Simulation summary

Task: estimate the harmonic transition-state theory on rev-vdW-DF2 result for the reaction HI* → H* + I* on Ru/Si-terminated CsCl-type RuSi(110) precovered with 5.1 I per nm² (surface cell area 0.97 nm²) (remark: this method missed its lab check on clean surfaces' barriers; the layer rearranges into a higher form than its reference, and a lower one may exist).
Answer: log10 of the reverse rate constant in s⁻¹ at 300 °C, per site at unit coverages 9.2